Simulation summary

K3PrTm2Se6 (space group No. 12) / r²SCAN+rVV10 / m_h* along a 0.51 m0 / b-axis hole effective mass 0.52 m0 / hole effective mass perpendicular to the ab plane 3.0 m0
Sr2NiAgP2 (space group No. 187) / r2SCAN / bandwidth of hyperbolic dispersion 0.48 eV / avg. Im ε_inter for λ from 800 to 2500 nm 10
Ca4MgNb3N8 (space group No. 166) / r2SCAN / V_zz(Mg) 0.12 ×10²¹ V/m² / η_Q(Mg) 0.00 / Mg NQCC (absolute value) 0.555 MHz / Mg NQR frequency ν_NQR (highest line) 0.167 MHz / V_zz(Nb) 5.20 ×10²¹ V/m² / η_Q(Nb) 0.06
HfTiP2 (space group No. 187) / r2SCAN / interband ε_2 at 0.5 eV 54 / interband ε_2 at 0.75 eV 44 / interband ε_2 at 1 eV 37 / interband ε_2 at 1.25 eV 30 / interband ε_2 at 1.5 eV 27 / interband ε_2 at 2 eV 19